* trigonal Cs<sub>2</sub>PtC<sub>2</sub> (P-3m1): DFT-r2SCAN computed band gap 1.33 eV